Calculated properties

- IrSbAs (P21/c): r2SCAN Vzz(Ir) 13.7 ×10²¹ V/m², EFG asymmetry parameter η at the Ir site 0.79, magnitude of CQ(Ir) 271 MHz, maximum iridium nuclear quadrupole resonance (NQR) frequency 149 MHz